r2SCAN+D3(BJ) predicts that 1T-NbTe2 (P-3m1) (ε_[11-20] = -2.4%, uniaxial) has a density of states within about 0.2 eV of the Fermi level of 0.619 states/eV per atom, a mean Fermi velocity of 4.676 10⁵ m/s, an energy relative to the unstrained cell of 4.684 meV/atom and a uniaxial stress, positive in tension of -2.393 GPa.
DFT-LDA gives A15 Mo3Sn (Pm-3n) a formation energy of -0.01 eV/atom.